Relaxed structures from a DFT study of AlH(CH3)2 adsorbed on Al/Sc-terminated Al3Sc(111) precovered with 4.3 N(CH3)2 per nm²

They can include metastable forms and reference structures, such as a clean host or a free molecule. Learned potentials proposed many of the starting structures, and made any amorphous part.

A slab (Al49C12H37N5Sc16), relaxed in rev-vdW-DF2 with the first 32 atoms held:
119
Lattice="11.5808 0 0 -5.7904 10.0292 0 0 0 27.5" pbc="T T F"
Sc 0 0 6
Al 2.895 0 6
Sc 5.79 0 6
Al 8.686 0 6
Al -1.448 2.507 6
Al 1.448 2.507 6
Al 4.343 2.507 6
Al 7.238 2.507 6
Sc -2.895 5.015 6
Al 0 5.015 6
Sc 2.895 5.015 6
Al 5.79 5.015 6
Al -4.343 7.522 6
Al -1.448 7.522 6
Al 1.448 7.522 6
Al 4.343 7.522 6
Al 1.448 0.836 8.364
Al 4.343 0.836 8.364
Al 7.238 0.836 8.364
Al 10.133 0.836 8.364
Sc 0 3.343 8.364
Al 2.895 3.343 8.364
Sc 5.79 3.343 8.364
Al 8.686 3.343 8.364
Al -1.448 5.85 8.364
Al 1.448 5.85 8.364
Al 4.343 5.85 8.364
Al 7.238 5.85 8.364
Sc -2.895 8.358 8.364
Al 0 8.358 8.364
Sc 2.895 8.358 8.364
Al 5.79 8.358 8.364
Sc 2.959 1.692 10.699
Sc 8.748 1.705 10.712
Al -1.44 4.218 10.684
Al 1.48 4.184 10.723
Al 4.376 4.218 10.72
Al 7.241 4.187 10.726
Al -2.887 6.728 10.742
Al 2.903 6.706 10.712
Al 4.376 9.231 10.743
Al 5.814 1.692 10.843
Sc 5.822 6.712 10.785
Al -4.358 9.218 10.779
Al -1.401 9.223 10.766
Al 1.429 9.227 10.766
Al 0.029 1.706 10.869
Sc 0.036 6.713 10.853
Al 4.171 7.584 12.915
Al -2.974 9.944 12.943
Al 1.544 2.544 13.019
Al 7.275 2.542 12.983
Al -0.07 4.84 12.994
Al 2.787 9.94 12.951
Al 5.803 4.92 13.119
Sc 8.655 5 13.091
Al -1.659 7.523 13.071
Sc 2.858 5.06 13.15
Al -1.416 2.565 13.337
Al 4.374 2.604 13.323
Sc 5.708 0.011 13.518
Sc 5.74 10.026 13.469
Al 7.147 7.396 13.641
Al 1.438 7.494 13.816
H 8.708 4.286 14.947
N 4.758 1.569 14.981
N 10.583 1.569 14.998
N 1.943 5.949 15
H 4.076 5.895 15.109
N 6.491 8.61 15.109
H 8.539 1.064 15.234
N 0.632 8.658 15.22
H 2.691 1.181 15.262
H 6.788 2.142 15.347
H 4.42 8.178 15.306
H 0.94 2.374 15.402
H -0.124 5.638 15.421
H -1.309 7.773 15.466
H -3.061 9.039 15.529
H 2.66 9.073 15.661
C 9.385 1.427 15.832
C 3.559 1.541 15.829
C 3.181 5.755 15.752
C 0.013 2.096 15.924
C 5.821 2.064 15.867
C 0.867 5.522 15.889
C 5.314 8.308 15.934
Al 8.116 5.5 15.968
C -0.561 8.357 16.028
C -4.003 8.868 16.061
H 3.322 2.552 16.219
H 0.989 4.464 16.17
H 3.223 4.734 16.175
C 1.707 8.935 16.183
H 9.097 2.401 16.278
H 5.58 3.064 16.259
H -0.367 2.993 16.449
H -1.045 9.285 16.377
H 5.45 7.393 16.531
H 5.495 5.096 16.554
H 3.289 6.465 16.595
H 5.119 9.14 16.635
H 9.555 0.722 16.665
H 3.7 0.884 16.707
H 0.258 1.346 16.7
H 5.946 1.386 16.733
H -4.221 9.753 16.686
H 0.875 6.111 16.825
H -3.864 8.016 16.756
H 1.51 9.842 16.78
H -0.307 7.771 16.925
H 1.82 8.097 16.897
C 6.466 5.199 17.049
H -1.113 5.621 17.305
C -2.179 5.794 17.472
H 6.652 4.275 17.626
H 6.39 6.003 17.802
H -2.288 6.782 17.949
H -2.51 5.057 18.228

A slab (Al49C12H37N5Sc16), relaxed in rev-vdW-DF2 with the first 32 atoms held:
119
Lattice="11.5808 0 0 -5.7904 10.0292 0 0 0 27.5" pbc="T T F"
Sc 0 0 6
Al 2.895 0 6
Sc 5.79 0 6
Al 8.686 0 6
Al -1.448 2.507 6
Al 1.448 2.507 6
Al 4.343 2.507 6
Al 7.238 2.507 6
Sc -2.895 5.015 6
Al 0 5.015 6
Sc 2.895 5.015 6
Al 5.79 5.015 6
Al -4.343 7.522 6
Al -1.448 7.522 6
Al 1.448 7.522 6
Al 4.343 7.522 6
Al 1.448 0.836 8.364
Al 4.343 0.836 8.364
Al 7.238 0.836 8.364
Al 10.133 0.836 8.364
Sc 0 3.343 8.364
Al 2.895 3.343 8.364
Sc 5.79 3.343 8.364
Al 8.686 3.343 8.364
Al -1.448 5.85 8.364
Al 1.448 5.85 8.364
Al 4.343 5.85 8.364
Al 7.238 5.85 8.364
Sc -2.895 8.358 8.364
Al 0 8.358 8.364
Sc 2.895 8.358 8.364
Al 5.79 8.358 8.364
Sc 8.753 1.719 10.708
Al 4.327 4.184 10.723
Al 7.29 4.186 10.746
Sc 0.068 6.726 10.69
Al -4.358 9.199 10.688
Al -1.386 9.205 10.724
Al 4.355 9.207 10.738
Al 0.031 1.738 10.771
Sc 2.91 1.665 10.769
Al 5.796 1.679 10.809
Al -1.43 4.217 10.813
Al 1.483 4.203 10.76
Al -2.906 6.674 10.802
Al 2.94 6.712 10.76
Sc 5.805 6.681 10.788
Al 1.487 9.232 10.849
Al 7.196 2.511 12.937
Al -1.506 7.498 12.903
Al -2.957 9.826 12.932
Al 8.814 0.047 13.029
Al 5.729 4.809 12.968
Al 0.017 5.013 12.968
Al 1.394 2.535 13.13
Al 4.303 7.619 13.1
Sc -5.757 10.026 13.107
Al 1.546 7.61 13.248
Al 4.244 2.471 13.34
Sc 5.753 0.008 13.428
Sc 2.89 5.043 13.356
Al 7.166 7.514 13.358
Sc 8.659 4.995 13.496
Al -1.305 2.465 13.631
N 0.703 8.43 14.856
N 4.718 1.488 14.987
N 7.701 6.54 15.001
H -5.289 9.473 14.963
H 7.187 0.422 15.074
N 9.505 3.552 15.107
H 3.012 0.197 15.209
H 5.924 5.374 15.299
H -0.519 6.767 15.277
H -2.34 7.965 15.34
H 7.977 2.127 15.414
H 6.126 3.023 15.384
H -0.339 4.746 15.418
N 2.846 5.173 15.422
C 1.429 9.458 15.597
H 1.69 3.429 15.666
H 3.963 6.936 15.71
H 2.501 9.249 15.718
C 3.737 0.767 15.813
C 0.137 7.469 15.807
C 5.437 2.365 15.926
C 6.65 5.982 15.864
C -3.107 7.414 15.898
C 8.644 2.77 15.998
C -1.119 4.232 15.996
Al 11.172 0.363 16.053
C 2.192 4.201 16.267
C 3.468 6.144 16.288
H 0.922 6.884 16.312
H 3.154 1.456 16.444
H 6.093 6.791 16.37
H -3.77 8.156 16.387
H 4.247 0.051 16.489
H 4.732 3.006 16.485
H 8.025 3.42 16.643
H -1.634 4.977 16.63
H -0.46 7.985 16.58
H 0.978 9.62 16.591
H 6.011 1.78 16.67
H 9.242 2.124 16.674
H -0.618 3.511 16.665
H 7.089 5.341 16.653
H -2.615 6.832 16.698
H 2.913 3.699 16.946
H 1.436 4.672 16.931
H 4.222 5.676 16.956
H 2.729 6.619 16.969
H 3.683 8.477 17.031
H 1.294 2.201 17.143
C 4.267 9.346 17.335
C 0.646 1.366 17.41
H 1.285 0.591 17.877
H 3.593 10.025 17.887
H 5.009 8.994 18.078
H -0.04 1.706 18.204

A slab (Al49C12H37N5Sc16), relaxed in rev-vdW-DF2 with the first 32 atoms held:
119
Lattice="11.5808 0 0 -5.7904 10.0292 0 0 0 27.5" pbc="T T F"
Sc 0 0 6
Al 2.895 0 6
Sc 5.79 0 6
Al 8.686 0 6
Al -1.448 2.507 6
Al 1.448 2.507 6
Al 4.343 2.507 6
Al 7.238 2.507 6
Sc -2.895 5.015 6
Al 0 5.015 6
Sc 2.895 5.015 6
Al 5.79 5.015 6
Al -4.343 7.522 6
Al -1.448 7.522 6
Al 1.448 7.522 6
Al 4.343 7.522 6
Al 1.448 0.836 8.364
Al 4.343 0.836 8.364
Al 7.238 0.836 8.364
Al 10.133 0.836 8.364
Sc 0 3.343 8.364
Al 2.895 3.343 8.364
Sc 5.79 3.343 8.364
Al 8.686 3.343 8.364
Al -1.448 5.85 8.364
Al 1.448 5.85 8.364
Al 4.343 5.85 8.364
Al 7.238 5.85 8.364
Sc -2.895 8.358 8.364
Al 0 8.358 8.364
Sc 2.895 8.358 8.364
Al 5.79 8.358 8.364
Sc 8.754 1.721 10.707
Al 4.326 4.185 10.723
Al 7.291 4.187 10.745
Sc 0.068 6.728 10.69
Al -4.357 9.2 10.689
Al -1.386 9.207 10.724
Al 4.356 9.21 10.737
Al 0.032 1.74 10.773
Sc 2.91 1.666 10.768
Al 5.796 1.681 10.811
Al -1.43 4.218 10.813
Al 1.485 4.205 10.76
Al -2.906 6.675 10.801
Al 2.94 6.714 10.76
Sc 5.805 6.682 10.788
Al 1.488 9.233 10.849
Al 7.2 2.514 12.938
Al -1.507 7.501 12.902
Al -2.957 9.83 12.935
Al 8.814 0.051 13.028
Al 5.73 4.809 12.967
Al 0.02 5.015 12.966
Sc 0.033 0 13.109
Al 1.398 2.538 13.133
Al 4.303 7.624 13.095
Al 1.545 7.613 13.247
Al 4.245 2.474 13.342
Sc 5.756 0.012 13.428
Sc 2.892 5.049 13.359
Al 7.165 7.517 13.357
Sc 8.66 4.999 13.497
Al -1.303 2.47 13.633
N 0.706 8.433 14.855
N 4.727 1.491 14.987
N 7.693 6.543 15
H -5.306 9.47 14.968
H 7.197 0.421 15.081
N 9.515 3.564 15.108
H 3.015 0.21 15.215
H 5.907 5.387 15.295
H -0.534 6.782 15.268
H -2.349 7.968 15.342
H 7.99 2.137 15.424
H 6.138 3.025 15.381
H -0.326 4.756 15.41
N 2.859 5.225 15.422
C 1.439 9.455 15.598
H 1.733 3.461 15.663
H 3.947 7.007 15.71
H 2.511 9.241 15.712
C 3.749 0.77 15.817
C 0.126 7.477 15.803
C 5.45 2.367 15.925
C 6.638 5.989 15.86
C -3.115 7.416 15.898
C 8.653 2.788 16.004
C -1.104 4.243 15.992
Al 11.177 0.383 16.056
C 2.22 4.241 16.266
C 3.458 6.21 16.288
H 0.903 6.881 16.308
H 6.086 6.801 16.368
H -3.778 8.157 16.389
H 4.259 0.048 16.485
H 3.176 1.46 16.457
H 4.747 3.008 16.486
H 8.031 3.442 16.642
H -1.616 4.989 16.628
H 7.072 5.344 16.648
H -0.468 7.997 16.574
H 0.994 9.612 16.596
H 6.026 1.781 16.666
H 9.251 2.15 16.687
H -0.601 3.523 16.659
H -2.623 6.832 16.698
H 2.949 3.75 16.946
H 1.454 4.698 16.929
H 4.213 5.757 16.966
H 2.706 6.678 16.96
H 1.327 2.215 17.105
H 3.678 8.525 17.079
C 0.673 1.392 17.391
C 4.264 9.401 17.36
H 9.382 0.066 17.893
H 1.308 0.616 17.864
H 5.004 9.067 18.113
H -0.002 1.751 18.187

A slab (Al49C12H37N5Sc16), relaxed in rev-vdW-DF2 with the first 32 atoms held:
119
Lattice="11.5808 0 0 -5.7904 10.0292 0 0 0 27.5" pbc="T T F"
Sc 0 0 6
Al 2.895 0 6
Sc 5.79 0 6
Al 8.686 0 6
Al -1.448 2.507 6
Al 1.448 2.507 6
Al 4.343 2.507 6
Al 7.238 2.507 6
Sc -2.895 5.015 6
Al 0 5.015 6
Sc 2.895 5.015 6
Al 5.79 5.015 6
Al -4.343 7.522 6
Al -1.448 7.522 6
Al 1.448 7.522 6
Al 4.343 7.522 6
Al 1.448 0.836 8.364
Al 4.343 0.836 8.364
Al 7.238 0.836 8.364
Al 10.133 0.836 8.364
Sc 0 3.343 8.364
Al 2.895 3.343 8.364
Sc 5.79 3.343 8.364
Al 8.686 3.343 8.364
Al -1.448 5.85 8.364
Al 1.448 5.85 8.364
Al 4.343 5.85 8.364
Al 7.238 5.85 8.364
Sc -2.895 8.358 8.364
Al 0 8.358 8.364
Sc 2.895 8.358 8.364
Al 5.79 8.358 8.364
Sc 2.963 1.709 10.69
Sc 8.758 1.705 10.694
Al -1.401 4.201 10.73
Al 7.246 4.189 10.73
Al -2.902 6.702 10.716
Al 2.904 6.678 10.74
Al -1.419 9.238 10.736
Al 4.387 9.217 10.741
Al 0.038 1.691 10.844
Al 5.828 1.692 10.834
Al 1.483 4.203 10.764
Al 4.381 4.224 10.754
Sc -0.002 6.711 10.777
Sc 5.813 6.706 10.816
Al -4.36 9.215 10.779
Al 1.441 9.192 10.796
Al -2.96 9.967 12.93
Al 2.874 9.968 12.898
Al 1.502 2.523 12.979
Al 7.321 2.564 12.955
Al -1.678 7.538 12.998
Al 4.161 7.569 12.979
Al -0.018 4.944 13.082
Sc -2.886 4.998 13.102
Al 4.446 2.568 13.239
Al 5.847 4.917 13.174
Al -1.375 2.584 13.342
Al 1.38 7.499 13.329
Sc 2.88 5.028 13.404
Sc -0.032 10.019 13.411
Sc 5.766 10.015 13.492
Al 7.213 7.368 13.653
N 4.758 1.463 14.863
H 8.99 4.295 14.936
N 10.634 1.568 14.991
N 0.792 8.445 14.957
H 6.841 1.007 15.056
N 6.524 8.545 15.103
H 8.647 0.907 15.217
H -1.16 7.579 15.239
H 2.701 1.395 15.333
H 2.825 8.91 15.347
H 0.919 2.537 15.388
H 4.605 7.651 15.378
N 2.59 5.105 15.454
H -3.061 9.178 15.466
C 6.028 1.573 15.575
H 6.413 2.601 15.653
H 4.68 5.295 15.706
C 9.457 1.321 15.826
C 3.663 1.554 15.837
H 0.501 4.98 15.75
C -0.34 8.053 15.805
C 0.018 2.185 15.911
C 1.913 8.642 15.891
Al 8.219 5.324 16.041
C 5.454 8.029 15.968
C -3.975 8.932 16.022
H 9.093 2.259 16.295
H 3.634 2.546 16.319
C 1.44 5.022 16.322
C 3.756 5.248 16.3
H -0.762 8.927 16.34
H -0.437 3.054 16.421
H 2.118 7.714 16.453
H 9.679 0.606 16.64
H 3.774 0.791 16.629
H 5.949 1.139 16.588
H 5.817 7.198 16.604
H -0.028 7.327 16.567
H 5.078 8.821 16.642
H 1.691 9.434 16.629
H -4.263 9.804 16.635
H 0.325 1.468 16.697
H -3.737 8.106 16.72
H 5.932 4.046 16.822
H 3.703 6.161 16.931
H 1.494 4.13 16.983
H 3.849 4.399 17.009
H 1.387 5.892 17.01
C 6.835 4.509 17.219
H -1.069 5.605 17.289
C -2.089 5.99 17.436
H -2.009 7.075 17.588
H 7.383 3.739 17.796
H 6.525 5.27 17.957
H -2.462 5.567 18.385

A slab (Al49C12H37N5Sc16), relaxed in rev-vdW-DF2 with the first 32 atoms held:
119
Lattice="11.5808 0 0 -5.7904 10.0292 0 0 0 27.5" pbc="T T F"
Sc 0 0 6
Al 2.895 0 6
Sc 5.79 0 6
Al 8.686 0 6
Al -1.448 2.507 6
Al 1.448 2.507 6
Al 4.343 2.507 6
Al 7.238 2.507 6
Sc -2.895 5.015 6
Al 0 5.015 6
Sc 2.895 5.015 6
Al 5.79 5.015 6
Al -4.343 7.522 6
Al -1.448 7.522 6
Al 1.448 7.522 6
Al 4.343 7.522 6
Al 1.448 0.836 8.364
Al 4.343 0.836 8.364
Al 7.238 0.836 8.364
Al 10.133 0.836 8.364
Sc 0 3.343 8.364
Al 2.895 3.343 8.364
Sc 5.79 3.343 8.364
Al 8.686 3.343 8.364
Al -1.448 5.85 8.364
Al 1.448 5.85 8.364
Al 4.343 5.85 8.364
Al 7.238 5.85 8.364
Sc -2.895 8.358 8.364
Al 0 8.358 8.364
Sc 2.895 8.358 8.364
Al 5.79 8.358 8.364
Sc 2.965 1.729 10.682
Al -1.474 4.176 10.733
Al 1.504 4.185 10.741
Sc 5.866 6.739 10.713
Al -1.416 9.226 10.727
Al 1.442 9.201 10.702
Al 4.397 9.201 10.717
Al -0.008 1.668 10.806
Al 5.822 1.748 10.79
Sc 8.692 1.654 10.803
Al 4.375 4.225 10.817
Al 7.29 4.224 10.752
Al -2.852 6.716 10.764
Sc 0.017 6.674 10.775
Al 2.895 6.694 10.805
Al -4.3 9.238 10.84
Al 1.394 2.485 12.922
Al 4.305 7.526 12.918
Al 2.96 0.081 12.978
Al -0.063 4.802 12.961
Al 5.849 5.022 12.972
Al -1.498 7.62 13.049
Al 2.842 9.802 12.961
Sc 5.839 0.032 13.14
Al 7.207 2.635 13.112
Al 1.365 7.476 13.332
Sc 11.538 0.017 13.445
Al 4.42 2.535 13.444
Al 10.019 2.466 13.378
Sc -2.88 5.072 13.415
Al -4.203 7.66 13.37
Sc 2.861 5.006 13.455
H 7.217 0.738 14.437
N 10.604 1.517 15.027
N 3.546 3.501 14.993
N 1.883 6.523 14.994
N -4.904 8.546 15
H 4.367 5.461 15.162
H 9.106 0.023 15.332
H 0.106 5.353 15.279
H 5.23 7.045 15.272
H 3.398 7.961 15.336
H -0.454 8.555 15.308
H -3.256 9.861 15.333
H 2.272 1.884 15.427
H 0.42 3.078 15.369
N -2.898 5.274 15.491
Al 5.891 1.217 15.592
H 7.536 3.525 15.737
C 4.335 4.497 15.718
H -1.802 7.051 15.812
C 9.661 0.791 15.89
C -0.296 2.463 15.926
H 5.391 4.216 15.859
C 0.893 5.866 15.858
C 2.659 7.383 15.9
C 5.906 7.659 15.876
C -4.029 9.317 15.896
C 2.91 2.602 15.955
C -0.424 9.376 16.041
C 8.002 4.32 16.334
H 8.926 1.47 16.361
H -1.022 3.144 16.41
C -2.289 6.244 16.371
H 6.567 6.979 16.444
H 2.003 8.095 16.432
H 1.174 0.024 16.478
H 1.376 5.117 16.515
H 0.394 6.602 16.511
H -1.406 9.416 16.534
H 3.649 2.032 16.553
H 5.3 8.231 16.603
H -3.511 8.663 16.617
H 10.207 0.28 16.708
H 0.245 1.927 16.729
H 2.286 3.162 16.674
H 3.884 4.709 16.703
H 3.187 6.791 16.669
H 0.323 9.098 16.805
H 7.211 4.808 16.946
H -1.534 5.77 17.036
H 8.691 3.839 17.064
H -3.038 6.696 17.057
C 6.177 1.992 17.4
H 6.018 3.062 17.565
H 7.197 1.75 17.745
H 5.485 1.442 18.061

A slab (Al49C12H37N5Sc16), relaxed in rev-vdW-DF2 with the first 32 atoms held:
119
Lattice="11.5808 0 0 -5.7904 10.0292 0 0 0 27.5" pbc="T T F"
Sc 0 0 6
Al 2.895 0 6
Sc 5.79 0 6
Al 8.686 0 6
Al -1.448 2.507 6
Al 1.448 2.507 6
Al 4.343 2.507 6
Al 7.238 2.507 6
Sc -2.895 5.015 6
Al 0 5.015 6
Sc 2.895 5.015 6
Al 5.79 5.015 6
Al -4.343 7.522 6
Al -1.448 7.522 6
Al 1.448 7.522 6
Al 4.343 7.522 6
Al 1.448 0.836 8.364
Al 4.343 0.836 8.364
Al 7.238 0.836 8.364
Al 10.133 0.836 8.364
Sc 0 3.343 8.364
Al 2.895 3.343 8.364
Sc 5.79 3.343 8.364
Al 8.686 3.343 8.364
Al -1.448 5.85 8.364
Al 1.448 5.85 8.364
Al 4.343 5.85 8.364
Al 7.238 5.85 8.364
Sc -2.895 8.358 8.364
Al 0 8.358 8.364
Sc 2.895 8.358 8.364
Al 5.79 8.358 8.364
Al 0.035 1.734 10.729
Sc 8.748 1.726 10.686
Al 4.319 4.188 10.738
Sc 0.074 6.736 10.701
Al -4.34 9.182 10.674
Al -1.398 9.202 10.733
Al 4.342 9.201 10.728
Sc 2.905 1.661 10.776
Al 5.782 1.675 10.812
Al -1.415 4.213 10.843
Al 1.488 4.208 10.783
Al 7.282 4.194 10.752
Al -2.894 6.684 10.816
Al 2.943 6.708 10.786
Sc 5.807 6.687 10.786
Al 1.485 9.232 10.851
Al 7.175 2.492 12.928
Al -1.494 7.508 12.933
Sc 0.018 0.014 12.993
Al 8.785 0.078 13.005
Al 5.724 4.814 12.971
Al 0.045 5.043 12.99
Al -2.998 9.813 12.968
Al 1.387 2.52 13.141
Al 4.324 7.637 13.154
Al 1.582 7.633 13.33
Al -1.329 2.534 13.415
Al 4.258 2.462 13.357
Al 7.125 7.523 13.441
Sc 2.898 5.03 13.464
Sc 8.653 4.997 13.497
Sc -0.035 10.021 13.453
N 4.746 1.454 15.002
N 9.507 3.457 15.021
N 7.718 6.476 15.032
N 0.889 8.491 15.001
H 3.066 0.132 15.237
H 8.016 1.974 15.289
H 5.986 5.243 15.327
H -0.52 6.927 15.299
H 2.426 9.94 15.326
H 6.191 2.958 15.401
H -0.408 4.749 15.398
H -2.367 7.941 15.386
N 2.835 5.029 15.541
C 3.76 0.745 15.835
H 1.664 3.285 15.816
H 3.997 6.777 15.832
C 5.484 2.318 15.941
C 8.741 2.547 15.881
C -1.122 4.106 15.937
C 6.725 5.827 15.901
C -3.093 7.338 15.944
C 0.183 7.55 15.87
C 1.807 9.226 15.887
H 3.14 1.443 16.427
H 9.412 1.828 16.394
C 2.16 4.074 16.4
C 3.501 5.981 16.408
H 0.882 6.874 16.394
H 2.498 8.553 16.424
H 4.273 0.072 16.547
H 4.792 2.976 16.497
H -0.534 3.353 16.493
H 6.17 6.579 16.491
H -3.768 8.034 16.485
H 7.22 5.143 16.618
H -0.422 8.106 16.629
H 1.232 9.794 16.644
H 6.045 1.718 16.682
H 8.189 3.102 16.662
H -1.654 4.725 16.683
H -2.555 6.74 16.701
H 1.398 4.568 17.039
H 4.263 5.485 17.047
H 2.871 3.587 17.102
H 2.787 6.458 17.111
H -2.603 8.856 18.569
H -0.783 6.112 18.675
Al -0.342 7.618 19.005
H 1.864 8.975 19.111
H -1.35 10.018 19.079
H 2.229 7.235 19.228
C -1.729 8.995 19.224
C 1.51 8.015 19.519
H -2.105 8.942 20.262
H 1.564 8.107 20.619

A slab (Al49C12H37N5Sc16), relaxed in rev-vdW-DF2 with the first 32 atoms held:
119
Lattice="11.5808 0 0 -5.7904 10.0292 0 0 0 27.5" pbc="T T F"
Sc 0 0 6
Al 2.895 0 6
Sc 5.79 0 6
Al 8.686 0 6
Al -1.448 2.507 6
Al 1.448 2.507 6
Al 4.343 2.507 6
Al 7.238 2.507 6
Sc -2.895 5.015 6
Al 0 5.015 6
Sc 2.895 5.015 6
Al 5.79 5.015 6
Al -4.343 7.522 6
Al -1.448 7.522 6
Al 1.448 7.522 6
Al 4.343 7.522 6
Al 1.448 0.836 8.364
Al 4.343 0.836 8.364
Al 7.238 0.836 8.364
Al 10.133 0.836 8.364
Sc 0 3.343 8.364
Al 2.895 3.343 8.364
Sc 5.79 3.343 8.364
Al 8.686 3.343 8.364
Al -1.448 5.85 8.364
Al 1.448 5.85 8.364
Al 4.343 5.85 8.364
Al 7.238 5.85 8.364
Sc -2.895 8.358 8.364
Al 0 8.358 8.364
Sc 2.895 8.358 8.364
Al 5.79 8.358 8.364
Sc 8.736 1.705 10.649
Al 4.287 4.191 10.715
Al 7.291 4.166 10.734
Sc 0.047 6.705 10.727
Al -4.366 9.197 10.693
Al -1.382 9.219 10.723
Al 4.355 9.216 10.744
Al 0.012 1.741 10.767
Sc 2.9 1.661 10.785
Al -1.426 4.208 10.769
Al 1.459 4.19 10.805
Al -2.918 6.72 10.761
Al 2.924 6.697 10.772
Sc 5.8 6.666 10.792
Al 1.48 9.222 10.838
Al 5.799 1.714 10.877
Al 5.711 4.761 12.939
Al -1.511 7.548 12.896
Al 8.783 0.071 12.999
Al -2.991 9.826 12.958
Sc -0.002 0.058 13.132
Al 7.365 2.572 13.053
Al -0.101 4.976 13.105
Al 4.303 7.667 13.095
Al 1.34 2.565 13.157
Sc 8.593 5.128 13.224
Al 1.536 7.602 13.214
Al 4.245 2.469 13.345
Sc 5.774 0.002 13.418
Sc 2.883 5.069 13.429
Al 7.089 7.567 13.389
Al -1.452 2.567 13.883
N 0.688 8.358 14.838
N 7.71 6.469 14.927
N 4.798 1.461 14.96
H 0.256 0.15 15.144
H 7.207 0.334 15.083
H 2.997 0.302 15.216
H 5.895 5.339 15.219
H -0.508 6.653 15.241
H -2.338 7.895 15.32
H 6.403 2.796 15.366
N 3.069 5.534 15.438
C 1.419 9.366 15.598
H 2.297 3.578 15.732
H 3.96 7.441 15.706
H 2.489 9.136 15.719
C 3.794 0.788 15.804
C 6.694 5.841 15.791
C 0.138 7.366 15.775
C 5.6 2.268 15.897
N -1.38 2.494 15.937
H 0.164 3.953 15.941
C -3.081 7.296 15.86
H 8.368 1.469 16.223
H -1.472 4.608 16.191
H 8.241 3.249 16.266
C 2.642 4.453 16.31
C 3.531 6.609 16.286
H 0.937 6.784 16.259
H 4.268 0.011 16.436
H 4.978 3.024 16.408
C -0.798 3.762 16.428
H 6.215 6.601 16.431
H -3.736 7.993 16.42
Al -0.302 0.915 16.536
H 3.299 1.503 16.477
H 7.155 5.089 16.459
C 8.864 2.386 16.552
H -2.555 6.663 16.599
H -0.459 7.861 16.56
H 0.962 9.52 16.591
H 6.052 1.634 16.68
H 2.721 7.017 16.927
H 3.465 4.117 16.976
H 1.818 4.768 16.984
H 4.305 6.256 16.997
H 3.456 9.321 17.354
H 1.762 2.385 17.497
H -0.644 3.735 17.522
H 8.935 2.361 17.655
C 4.44 9.687 17.667
C 1.118 1.544 17.777
H 5.068 8.796 17.847
H 1.774 0.7 18.055
H 10.093 0.134 18.655
H 0.6 1.839 18.709

A slab (Al48C10H30N5Sc16), relaxed in rev-vdW-DF2 with the first 32 atoms held:
109
Lattice="11.5808 0 0 -5.7904 10.0292 0 0 0 27.5" pbc="T T F"
Sc 0 0 6
Al 2.895 0 6
Sc 5.79 0 6
Al 8.686 0 6
Al -1.448 2.507 6
Al 1.448 2.507 6
Al 4.343 2.507 6
Al 7.238 2.507 6
Sc -2.895 5.015 6
Al 0 5.015 6
Sc 2.895 5.015 6
Al 5.79 5.015 6
Al -4.343 7.522 6
Al -1.448 7.522 6
Al 1.448 7.522 6
Al 4.343 7.522 6
Al 1.448 0.836 8.364
Al 4.343 0.836 8.364
Al 7.238 0.836 8.364
Al 10.133 0.836 8.364
Sc 0 3.343 8.364
Al 2.895 3.343 8.364
Sc 5.79 3.343 8.364
Al 8.686 3.343 8.364
Al -1.448 5.85 8.364
Al 1.448 5.85 8.364
Al 4.343 5.85 8.364
Al 7.238 5.85 8.364
Sc -2.895 8.358 8.364
Al 0 8.358 8.364
Sc 2.895 8.358 8.364
Al 5.79 8.358 8.364
Al 0.035 1.733 10.73
Sc 8.747 1.725 10.686
Al 4.317 4.186 10.737
Sc 0.073 6.735 10.702
Al -4.339 9.181 10.676
Al -1.398 9.201 10.733
Al 4.342 9.2 10.728
Sc 2.905 1.659 10.774
Al 5.781 1.673 10.811
Al -1.416 4.211 10.841
Al 1.489 4.207 10.784
Al 7.279 4.191 10.751
Al -2.896 6.679 10.81
Al 2.942 6.706 10.787
Sc 5.806 6.686 10.786
Al 1.485 9.229 10.855
Al 7.172 2.488 12.927
Al -1.502 7.504 12.928
Sc 0.018 0.013 12.993
Al 8.786 0.075 13.004
Al 5.721 4.81 12.97
Al 0.044 5.04 12.987
Al -3 9.814 12.97
Al 1.387 2.517 13.143
Al 4.323 7.634 13.155
Al 1.583 7.628 13.329
Al -1.331 2.533 13.411
Al 4.255 2.456 13.36
Al 7.125 7.52 13.441
Sc 2.898 5.027 13.472
Sc 8.649 4.994 13.492
Sc -0.036 10.016 13.459
N 4.748 1.448 15.009
N 9.507 3.453 15.023
N 7.709 6.47 15.035
N 0.874 8.479 14.982
H 3.094 0.098 15.252
H 8.013 1.972 15.286
H 5.968 5.248 15.322
H -0.538 6.92 15.262
H 2.403 9.936 15.324
H 6.187 2.961 15.396
H -0.403 4.737 15.398
H -2.375 7.932 15.39
N 2.835 5.041 15.552
C 3.759 0.746 15.845
H 1.672 3.29 15.811
C 5.48 2.325 15.941
C 8.739 2.542 15.88
C -1.116 4.094 15.935
C 6.711 5.822 15.899
H 3.979 6.797 15.857
C -3.101 7.33 15.946
C 0.152 7.54 15.851
C 1.779 9.219 15.878
H 3.111 1.449 16.397
H 9.409 1.819 16.389
C 2.162 4.078 16.401
C 3.49 5.993 16.427
H 0.851 6.86 16.371
H 2.468 8.548 16.42
H 4.784 2.988 16.487
H -0.529 3.336 16.487
H 6.162 6.575 16.493
H -3.774 8.024 16.492
H 4.272 0.107 16.591
H 7.2 5.13 16.611
H -0.433 8.079 16.619
H 1.195 9.783 16.631
H 6.04 1.734 16.69
H 8.188 3.095 16.663
H -1.647 4.713 16.684
H -2.558 6.73 16.7
H 1.394 4.566 17.04
H 2.872 3.59 17.104
H 4.255 5.499 17.063
H 2.77 6.459 17.134
